{"compound": "amorphous Ga-Zn oxide (Ga:Zn = 1:2)", "system": "O atom (bonded to 2 Ga and 1 Zn at 1.80 to 2.30 Å), defect-free, quenched sample 1", "method": "HSE06 on r2SCAN geometries", "remark": "such values missed their lab check; a learned potential made the glass", "¹⁷O quadrupolar coupling constant C_Q [MHz]": -4.78}